Computed values

We ran DFT (PBEsol) on MgLi2SnSSe3 (space group Cm, #8) (remark: doubtful) and found that its harmonic mean of the directional hole effective masses is 0.564 m_e.
We ran r2SCAN meta-GGA on K2YO6Cl (space group Fm-3m) (remark: doubtful) and found that its harmonic mean of the directional hole effective masses is 1.954 m_e.
We ran r2SCAN+D3(BJ) on LiNaMoSe4 (space group I-4, #82) (remark: doubtful: it relaxed to a cell whose proportions differ from the given one's by over 8%) and found that its harmonic mean of the directional hole effective masses is 1.732 m_e.
We ran DFT (PBEsol) on GaAl3AsP2Sb (space group Amm2) (remark: doubtful: the gap is so narrow that the bands may be inverted) and found that its harmonic mean of the directional hole effective masses is 0.246 m_e.
When Rb2Ag2ThS4 (space group C2/m, #12) is calculated with DFT (PBEsol) (remark: doubtful), the harmonic mean of the directional hole effective masses is 0.846 m_e.
When Mg2Cd2Sn2Se5S (space group Cm, #8) is calculated with mBEEF, the harmonic mean of the directional hole effective masses is 0.483 m_e.
We ran DFT (PBEsol) on SrSiN2 (space group Cmce, #64) and found that its harmonic mean of the directional hole effective masses is 0.876 m_e.
When Na2AgBi (space group Cmcm, #63) is calculated with r2SCAN meta-GGA, the harmonic mean of the directional hole effective masses is 0.413 m_e.